Relaxed structures from a DFT study of the Zr vacancy at the prismatic ⟨a⟩ edge dislocation in Zr (P63/mmc)

They can include metastable forms and reference structures, such as a clean host or a free molecule. Learned potentials proposed many of the starting structures, and made any amorphous part.

The defect in the dipole's cell (Zr647), relaxed in PBEsol with the first 422 atoms held:
647
Lattice="42.8226 0 0 1.4974 33.2304 0 0 0 10.2462" pbc="T T T"
Zr 25.672 1.623 0.001
Zr 35.514 1.585 0.002
Zr 22.397 1.718 0.001
Zr 38.797 1.658 0.001
Zr 19.105 1.843 0.001
Zr 42.098 1.768 0.001
Zr 2.595 1.905 0.001
Zr 5.899 1.98 0.001
Zr 9.207 1.999 0
Zr 12.515 1.992 0
Zr 15.815 1.95 0.001
Zr 27.325 4.314 0.002
Zr 30.59 4.271 0.002
Zr 33.858 4.281 0.002
Zr 37.131 4.336 0.002
Zr 24.057 4.397 0.002
Zr 40.414 4.427 0.001
Zr 20.778 4.509 0.001
Zr 0.894 4.551 0.001
Zr 17.471 4.646 0.001
Zr 4.231 4.682 0.001
Zr 7.544 4.727 0
Zr 10.853 4.735 0
Zr 14.162 4.714 0.001
Zr 28.981 7.032 0.002
Zr 32.212 7.011 0.002
Zr 35.45 7.041 0.002
Zr 25.745 7.098 0.002
Zr 38.702 7.116 0.001
Zr 22.488 7.199 0.002
Zr 41.988 7.227 0.001
Zr 19.185 7.325 0.002
Zr 2.51 7.369 0
Zr 5.886 7.537 -0.001
Zr 15.815 7.493 0.002
Zr 9.193 7.571 0
Zr 12.492 7.559 0
Zr 27.467 9.833 0.002
Zr 30.615 9.784 0.002
Zr 33.768 9.786 0.002
Zr 36.917 9.84 0.002
Zr 24.33 9.92 0.002
Zr 40.05 9.937 0.001
Zr 21.213 10.041 0.002
Zr 43.151 10.082 0
Zr 18.153 10.219 0.001
Zr 3.355 10.304 0
Zr 6.324 10.525 0
Zr 15.158 10.459 0
Zr 9.267 10.57 -0.001
Zr 12.204 10.558 0.001
Zr 22.896 12.801 0.002
Zr 41.447 12.831 0.001
Zr 1.659 13.036 0
Zr 19.847 12.976 0.001
Zr 4.687 13.236 0
Zr 16.818 13.181 0.001
Zr 7.727 13.33 0
Zr 10.751 13.344 0
Zr 13.777 13.309 0.001
Zr 21.46 15.733 0.001
Zr 18.414 15.911 0.001
Zr 3.085 15.954 0
Zr 15.351 16.044 0
Zr 6.154 16.076 0
Zr 9.221 16.135 0
Zr 12.281 16.124 0
Zr 19.999 18.65 0.001
Zr 4.565 18.797 0
Zr 16.923 18.771 0
Zr 7.654 18.88 0
Zr 10.747 18.906 0
Zr 13.839 18.861 0
Zr 2.952 21.513 0.001
Zr 18.519 21.497 0
Zr 6.061 21.604 0
Zr 12.302 21.647 0
Zr 15.416 21.59 0
Zr 9.18 21.653 0
Zr 20.145 24.205 0
Zr 4.434 24.31 0.001
Zr 17.028 24.303 0
Zr 7.579 24.374 0
Zr 10.735 24.395 0
Zr 13.888 24.37 0
Zr 2.624 26.989 0.001
Zr 18.805 26.991 0
Zr 5.873 27.066 0.001
Zr 9.109 27.109 0
Zr 12.341 27.111 0
Zr 15.57 27.069 0
Zr 20.538 29.638 0
Zr 43.692 29.613 0.001
Zr 4.163 29.723 0.001
Zr 17.263 29.738 0
Zr 7.441 29.791 0
Zr 10.717 29.817 0
Zr 13.992 29.8 0
Zr 41.984 32.232 0.001
Zr 22.217 32.285 0.001
Zr 2.478 32.367 0.001
Zr 18.929 32.405 0.001
Zr 5.774 32.464 0.001
Zr 9.064 32.509 0
Zr 12.359 32.514 0
Zr 15.648 32.483 0.001
Zr 24.01 0.812 2.562
Zr 37.167 0.782 2.563
Zr 20.722 0.927 2.562
Zr 40.465 0.885 2.563
Zr 0.959 1.019 2.562
Zr 17.437 1.04 2.562
Zr 4.252 1.104 2.562
Zr 7.548 1.144 2.562
Zr 10.858 1.146 2.562
Zr 14.158 1.115 2.562
Zr 28.945 3.427 2.563
Zr 32.221 3.416 2.563
Zr 35.497 3.45 2.563
Zr 25.674 3.481 2.563
Zr 38.778 3.525 2.563
Zr 22.4 3.577 2.563
Zr 42.074 3.641 2.563
Zr 19.111 3.702 2.562
Zr 2.565 3.772 2.562
Zr 5.868 3.815 2.562
Zr 9.192 3.811 2.562
Zr 12.52 3.81 2.562
Zr 15.829 3.793 2.562
Zr 30.59 6.118 2.563
Zr 33.822 6.127 2.563
Zr 24.126 6.227 2.563
Zr 27.36 6.154 2.563
Zr 37.06 6.177 2.563
Zr 20.871 6.325 2.563
Zr 40.314 6.259 2.563
Zr 0.78 6.364 2.562
Zr 4.149 6.444 2.561
Zr 7.514 6.436 2.561
Zr 10.855 6.436 2.562
Zr 14.204 6.439 2.563
Zr 17.565 6.43 2.563
Zr 32.183 8.837 2.564
Zr 25.886 8.916 2.563
Zr 29.029 8.854 2.564
Zr 35.339 8.866 2.564
Zr 38.481 8.937 2.563
Zr 22.765 9.011 2.563
Zr 41.598 9.038 2.562
Zr 19.672 9.122 2.563
Zr 1.852 9.156 2.561
Zr 7.788 9.242 2.561
Zr 10.742 9.245 2.56
Zr 13.693 9.245 2.559
Zr 4.849 9.253 2.56
Zr 16.643 9.253 2.563
Zr 24.39 11.719 2.563
Zr 39.957 11.738 2.563
Zr 21.299 11.835 2.563
Zr 43.042 11.869 2.562
Zr 3.256 12.031 2.561
Zr 18.245 11.991 2.562
Zr 6.252 12.135 2.561
Zr 9.245 12.12 2.561
Zr 12.247 12.128 2.562
Zr 15.234 12.129 2.562
Zr 22.905 14.56 2.562
Zr 19.847 14.716 2.562
Zr 1.649 14.751 2.562
Zr 4.686 14.91 2.562
Zr 16.806 14.877 2.562
Zr 7.721 14.977 2.562
Zr 10.741 14.984 2.562
Zr 13.764 14.97 2.562
Zr 18.396 17.64 2.562
Zr 3.083 17.668 2.562
Zr 6.146 17.778 2.561
Zr 9.209 17.829 2.561
Zr 12.265 17.821 2.561
Zr 15.333 17.754 2.562
Zr 20.008 20.408 2.561
Zr 16.929 20.532 2.562
Zr 4.534 20.555 2.562
Zr 7.631 20.631 2.562
Zr 13.832 20.615 2.561
Zr 10.731 20.654 2.562
Zr 2.863 23.314 2.562
Zr 18.584 23.295 2.561
Zr 6 23.404 2.562
Zr 12.303 23.443 2.561
Zr 15.45 23.387 2.561
Zr 9.15 23.45 2.561
Zr 20.449 26.014 2.561
Zr 4.234 26.131 2.562
Zr 17.187 26.119 2.561
Zr 7.483 26.199 2.562
Zr 10.718 26.221 2.562
Zr 13.95 26.192 2.561
Zr 2.528 28.824 2.562
Zr 18.88 28.819 2.561
Zr 5.808 28.908 2.562
Zr 15.611 28.906 2.561
Zr 9.079 28.956 2.562
Zr 12.346 28.957 2.561
Zr 20.542 31.496 2.562
Zr 43.67 31.486 2.562
Zr 4.143 31.59 2.562
Zr 17.265 31.596 2.562
Zr 7.425 31.656 2.562
Zr 10.708 31.683 2.562
Zr 13.991 31.662 2.562
Zr 25.672 1.623 5.125
Zr 35.515 1.585 5.125
Zr 22.397 1.718 5.124
Zr 38.797 1.658 5.125
Zr 19.105 1.843 5.124
Zr 42.098 1.768 5.124
Zr 2.595 1.905 5.124
Zr 5.899 1.98 5.124
Zr 9.207 1.999 5.123
Zr 12.515 1.992 5.123
Zr 15.815 1.95 5.124
Zr 27.325 4.314 5.125
Zr 30.59 4.271 5.125
Zr 33.857 4.28 5.125
Zr 37.131 4.336 5.125
Zr 24.057 4.397 5.125
Zr 40.414 4.427 5.124
Zr 20.778 4.509 5.124
Zr 0.894 4.551 5.124
Zr 17.471 4.646 5.124
Zr 4.231 4.682 5.124
Zr 7.544 4.728 5.123
Zr 10.853 4.735 5.123
Zr 14.162 4.714 5.124
Zr 28.981 7.032 5.125
Zr 32.212 7.011 5.125
Zr 35.45 7.041 5.125
Zr 25.745 7.098 5.125
Zr 38.702 7.116 5.125
Zr 22.489 7.199 5.125
Zr 41.988 7.227 5.124
Zr 19.185 7.325 5.125
Zr 2.51 7.369 5.123
Zr 5.886 7.537 5.122
Zr 15.815 7.493 5.125
Zr 9.193 7.571 5.123
Zr 12.492 7.559 5.123
Zr 27.467 9.833 5.125
Zr 30.615 9.784 5.125
Zr 33.768 9.786 5.125
Zr 36.917 9.84 5.125
Zr 24.33 9.92 5.125
Zr 40.05 9.937 5.124
Zr 21.213 10.041 5.125
Zr 43.151 10.082 5.123
Zr 18.153 10.219 5.124
Zr 3.355 10.304 5.123
Zr 6.324 10.525 5.123
Zr 15.158 10.459 5.123
Zr 9.267 10.57 5.123
Zr 12.204 10.558 5.124
Zr 22.896 12.801 5.125
Zr 41.447 12.831 5.124
Zr 1.659 13.036 5.123
Zr 19.847 12.975 5.125
Zr 4.687 13.236 5.123
Zr 16.818 13.181 5.124
Zr 7.727 13.33 5.123
Zr 10.75 13.344 5.123
Zr 13.776 13.309 5.124
Zr 21.46 15.733 5.124
Zr 18.414 15.911 5.124
Zr 3.085 15.954 5.123
Zr 15.351 16.044 5.124
Zr 6.154 16.076 5.123
Zr 9.221 16.135 5.123
Zr 12.281 16.124 5.123
Zr 19.999 18.65 5.124
Zr 4.565 18.797 5.123
Zr 16.923 18.771 5.124
Zr 7.654 18.88 5.123
Zr 10.747 18.906 5.123
Zr 13.839 18.861 5.123
Zr 2.952 21.513 5.124
Zr 18.519 21.497 5.123
Zr 6.061 21.604 5.123
Zr 12.302 21.647 5.123
Zr 15.416 21.59 5.123
Zr 9.18 21.653 5.123
Zr 20.145 24.205 5.123
Zr 4.434 24.31 5.124
Zr 17.028 24.303 5.123
Zr 7.579 24.374 5.123
Zr 10.735 24.395 5.123
Zr 13.888 24.37 5.123
Zr 2.624 26.989 5.124
Zr 18.805 26.991 5.123
Zr 5.873 27.066 5.124
Zr 9.109 27.109 5.123
Zr 12.341 27.111 5.123
Zr 15.57 27.069 5.123
Zr 20.538 29.638 5.123
Zr 43.693 29.613 5.124
Zr 4.163 29.723 5.124
Zr 17.263 29.738 5.123
Zr 7.441 29.791 5.123
Zr 10.717 29.817 5.123
Zr 13.992 29.8 5.123
Zr 41.984 32.232 5.124
Zr 22.217 32.285 5.124
Zr 2.478 32.367 5.124
Zr 18.929 32.405 5.124
Zr 5.774 32.464 5.124
Zr 9.064 32.509 5.124
Zr 12.359 32.514 5.123
Zr 15.648 32.483 5.124
Zr 24.01 0.812 7.685
Zr 37.167 0.782 7.686
Zr 20.722 0.927 7.685
Zr 40.465 0.885 7.686
Zr 0.959 1.019 7.685
Zr 17.437 1.04 7.685
Zr 4.252 1.104 7.685
Zr 7.547 1.144 7.685
Zr 10.857 1.146 7.685
Zr 14.158 1.115 7.685
Zr 28.945 3.427 7.686
Zr 32.221 3.416 7.686
Zr 35.497 3.45 7.686
Zr 25.674 3.481 7.686
Zr 38.778 3.526 7.686
Zr 22.4 3.577 7.686
Zr 42.074 3.641 7.686
Zr 19.111 3.702 7.685
Zr 2.565 3.772 7.686
Zr 5.868 3.815 7.685
Zr 9.192 3.811 7.685
Zr 12.52 3.81 7.685
Zr 15.829 3.793 7.685
Zr 30.59 6.118 7.686
Zr 33.822 6.127 7.686
Zr 24.126 6.227 7.686
Zr 27.36 6.154 7.686
Zr 37.06 6.177 7.686
Zr 20.871 6.325 7.686
Zr 40.314 6.259 7.686
Zr 0.78 6.364 7.685
Zr 4.149 6.444 7.684
Zr 7.513 6.436 7.684
Zr 10.855 6.436 7.685
Zr 14.203 6.439 7.686
Zr 17.565 6.43 7.686
Zr 32.183 8.837 7.687
Zr 25.886 8.916 7.686
Zr 29.029 8.854 7.687
Zr 35.339 8.866 7.687
Zr 38.481 8.937 7.686
Zr 22.765 9.011 7.686
Zr 41.598 9.038 7.685
Zr 19.672 9.122 7.686
Zr 1.852 9.156 7.684
Zr 7.788 9.242 7.684
Zr 10.742 9.245 7.683
Zr 13.693 9.245 7.682
Zr 4.849 9.253 7.683
Zr 16.643 9.253 7.686
Zr 24.39 11.719 7.686
Zr 39.957 11.738 7.686
Zr 21.299 11.835 7.686
Zr 43.042 11.869 7.685
Zr 3.256 12.031 7.684
Zr 18.245 11.991 7.685
Zr 6.252 12.135 7.684
Zr 9.245 12.12 7.684
Zr 12.247 12.129 7.685
Zr 15.234 12.129 7.685
Zr 22.905 14.56 7.686
Zr 19.847 14.716 7.685
Zr 1.649 14.751 7.685
Zr 4.686 14.91 7.685
Zr 16.806 14.877 7.685
Zr 7.721 14.977 7.685
Zr 10.741 14.984 7.685
Zr 13.764 14.969 7.685
Zr 18.396 17.64 7.685
Zr 3.083 17.668 7.685
Zr 6.146 17.778 7.684
Zr 9.209 17.829 7.684
Zr 12.265 17.821 7.684
Zr 15.333 17.754 7.685
Zr 20.008 20.408 7.684
Zr 16.929 20.532 7.684
Zr 4.534 20.555 7.685
Zr 7.631 20.631 7.685
Zr 13.832 20.615 7.684
Zr 10.731 20.654 7.685
Zr 2.863 23.314 7.685
Zr 18.584 23.295 7.684
Zr 6 23.404 7.685
Zr 12.303 23.443 7.684
Zr 15.45 23.387 7.684
Zr 9.15 23.45 7.684
Zr 20.449 26.014 7.684
Zr 4.234 26.131 7.685
Zr 17.187 26.119 7.684
Zr 7.483 26.199 7.685
Zr 10.719 26.221 7.684
Zr 13.95 26.192 7.684
Zr 2.528 28.824 7.685
Zr 18.88 28.819 7.685
Zr 5.808 28.908 7.685
Zr 15.611 28.906 7.684
Zr 9.079 28.956 7.684
Zr 12.346 28.957 7.685
Zr 20.542 31.496 7.685
Zr 43.67 31.486 7.686
Zr 4.143 31.59 7.685
Zr 17.265 31.596 7.685
Zr 7.425 31.656 7.685
Zr 10.708 31.683 7.685
Zr 13.991 31.662 7.685
Zr 32.234 1.546 0
Zr 28.946 1.561 0
Zr 32.177 12.57 0
Zr 35.278 12.609 -0.001
Zr 25.98 12.691 0.001
Zr 38.373 12.7 0.001
Zr 27.575 15.474 -0.001
Zr 24.508 15.578 0.005
Zr 39.812 15.598 0.004
Zr 42.86 15.775 0.004
Zr 26.101 18.338 0.025
Zr 29.156 18.252 0.007
Zr 35.145 18.251 0.005
Zr 38.196 18.345 0.025
Zr 41.244 18.512 -0.001
Zr 27.679 21.084 0.038
Zr 36.596 21.091 0.046
Zr 21.605 21.376 0.002
Zr 42.673 21.389 0.001
Zr 23.285 24.093 0.021
Zr 40.965 24.096 0.027
Zr 1.28 24.207 0.001
Zr 28.77 26.778 0.022
Zr 32.1 26.819 0.025
Zr 35.43 26.776 0.023
Zr 22.072 26.879 0.015
Zr 42.163 26.872 0.016
Zr 27.105 29.415 0.011
Zr 37.093 29.396 0.011
Zr 23.828 29.496 0
Zr 40.381 29.465 0.001
Zr 28.778 32.108 0.002
Zr 35.405 32.088 0.002
Zr 38.689 32.135 0.003
Zr 25.502 32.172 0.003
Zr 26.341 23.923 0.101
Zr 37.913 23.926 0.108
Zr 30.642 21.221 0.161
Zr 33.632 21.221 0.162
Zr 27.293 0.739 2.563
Zr 30.582 0.716 2.563
Zr 33.875 0.724 2.563
Zr 27.49 11.628 2.563
Zr 30.606 11.573 2.563
Zr 33.735 11.577 2.563
Zr 36.853 11.641 2.563
Zr 29.064 14.347 2.563
Zr 32.157 14.302 2.563
Zr 25.984 14.45 2.563
Zr 35.251 14.351 2.563
Zr 38.335 14.461 2.563
Zr 41.412 14.594 2.563
Zr 30.627 17.051 2.563
Zr 33.667 17.053 2.562
Zr 27.562 17.175 2.562
Zr 36.732 17.176 2.562
Zr 24.492 17.327 2.562
Zr 39.803 17.343 2.563
Zr 21.448 17.489 2.562
Zr 42.851 17.523 2.562
Zr 32.137 19.763 2.563
Zr 29.138 19.888 2.562
Zr 35.137 19.882 2.563
Zr 26.124 20.117 2.562
Zr 38.15 20.118 2.563
Zr 23.092 20.251 2.562
Zr 41.177 20.272 2.563
Zr 1.433 20.442 2.562
Zr 32.127 22.707 2.563
Zr 28.35 22.778 2.562
Zr 35.878 22.784 2.562
Zr 24.908 22.941 2.561
Zr 39.337 22.94 2.563
Zr 21.749 23.171 2.561
Zr 42.502 23.182 2.563
Zr 30.492 25.549 2.562
Zr 33.729 25.552 2.562
Zr 27.157 25.746 2.562
Zr 37.054 25.751 2.563
Zr 23.811 25.877 2.561
Zr 40.403 25.886 2.563
Zr 43.781 26.019 2.562
Zr 28.83 28.496 2.563
Zr 32.092 28.476 2.563
Zr 35.355 28.496 2.563
Zr 25.48 28.557 2.562
Zr 38.714 28.552 2.563
Zr 22.162 28.71 2.561
Zr 42.054 28.71 2.562
Zr 30.438 31.233 2.563
Zr 33.728 31.23 2.563
Zr 37.032 31.249 2.563
Zr 27.142 31.262 2.562
Zr 40.343 31.341 2.562
Zr 23.843 31.363 2.562
Zr 30.642 21.22 4.964
Zr 33.631 21.221 4.964
Zr 26.341 23.923 5.023
Zr 37.914 23.926 5.02
Zr 32.234 1.546 5.127
Zr 28.946 1.561 5.126
Zr 29.075 12.607 5.127
Zr 32.177 12.57 5.126
Zr 35.278 12.609 5.127
Zr 25.98 12.691 5.125
Zr 38.373 12.7 5.125
Zr 30.64 15.399 5.132
Zr 33.686 15.399 5.131
Zr 27.575 15.474 5.127
Zr 36.748 15.476 5.127
Zr 24.508 15.578 5.12
Zr 39.812 15.598 5.122
Zr 42.859 15.775 5.12
Zr 32.151 18.243 5.145
Zr 26.101 18.338 5.1
Zr 29.156 18.251 5.118
Zr 35.145 18.25 5.12
Zr 38.196 18.345 5.101
Zr 23.055 18.49 5.127
Zr 41.244 18.512 5.126
Zr 1.485 18.679 5.128
Zr 27.678 21.084 5.087
Zr 36.596 21.092 5.08
Zr 21.605 21.375 5.121
Zr 42.672 21.39 5.125
Zr 23.285 24.093 5.102
Zr 40.966 24.096 5.1
Zr 1.28 24.207 5.124
Zr 38.817 26.744 5.135
Zr 25.394 26.751 5.132
Zr 28.77 26.777 5.102
Zr 32.1 26.819 5.1
Zr 35.43 26.776 5.102
Zr 22.071 26.879 5.108
Zr 42.163 26.872 5.109
Zr 27.105 29.415 5.114
Zr 30.418 29.427 5.133
Zr 33.77 29.423 5.134
Zr 37.093 29.397 5.115
Zr 23.828 29.496 5.124
Zr 40.381 29.465 5.124
Zr 28.778 32.108 5.124
Zr 32.089 32.083 5.129
Zr 35.405 32.088 5.124
Zr 38.689 32.135 5.122
Zr 25.502 32.172 5.122
Zr 24.656 21.218 5.157
Zr 39.617 21.226 5.16
Zr 29.194 24.009 5.291
Zr 35.065 24.011 5.294
Zr 32.129 24.061 5.252
Zr 27.28 0.742 7.686
Zr 30.582 0.721 7.686
Zr 33.889 0.727 7.686
Zr 27.492 11.629 7.686
Zr 30.608 11.576 7.686
Zr 33.733 11.58 7.686
Zr 36.852 11.642 7.686
Zr 32.157 14.309 7.686
Zr 29.059 14.358 7.686
Zr 35.256 14.362 7.686
Zr 25.978 14.452 7.686
Zr 38.342 14.463 7.686
Zr 41.416 14.588 7.686
Zr 30.615 17.112 7.686
Zr 33.677 17.111 7.686
Zr 27.557 17.195 7.686
Zr 36.738 17.197 7.686
Zr 24.5 17.3 7.686
Zr 39.797 17.319 7.686
Zr 21.445 17.473 7.685
Zr 42.852 17.503 7.685
Zr 29.167 19.901 7.686
Zr 32.136 19.938 7.686
Zr 35.107 19.904 7.686
Zr 26.108 20.003 7.685
Zr 38.163 20.008 7.686
Zr 23.054 20.241 7.685
Zr 41.22 20.259 7.686
Zr 1.446 20.45 7.686
Zr 27.692 22.667 7.686
Zr 30.656 22.671 7.686
Zr 33.609 22.669 7.686
Zr 36.571 22.656 7.685
Zr 24.798 23.053 7.684
Zr 39.456 23.059 7.686
Zr 21.73 23.171 7.684
Zr 42.521 23.195 7.686
Zr 27.16 25.655 7.685
Zr 37.051 25.653 7.686
Zr 30.453 25.753 7.686
Zr 33.754 25.753 7.686
Zr 23.707 25.9 7.684
Zr 40.519 25.908 7.686
Zr 43.798 26.034 7.685
Zr 28.739 28.515 7.686
Zr 32.091 28.541 7.686
Zr 35.449 28.512 7.686
Zr 38.733 28.549 7.686
Zr 25.464 28.556 7.685
Zr 22.15 28.701 7.685
Zr 42.065 28.704 7.686
Zr 27.115 31.264 7.686
Zr 30.413 31.256 7.686
Zr 33.755 31.253 7.686
Zr 37.06 31.25 7.686
Zr 40.351 31.344 7.685
Zr 23.834 31.366 7.685
Zr 29.195 24.01 10.082
Zr 35.066 24.01 10.075
Zr 32.131 24.06 10.121
Zr 29.075 12.607 10.245
Zr 30.639 15.399 10.24
Zr 33.685 15.4 10.24
Zr 36.748 15.476 10.245
Zr 32.151 18.244 10.226
Zr 23.055 18.491 10.244
Zr 1.485 18.679 10.243
Zr 24.656 21.218 10.213
Zr 39.618 21.226 10.213
Zr 38.818 26.744 10.237
Zr 25.394 26.752 10.238
Zr 30.418 29.428 10.239
Zr 33.769 29.423 10.238
Zr 32.088 32.083 10.242
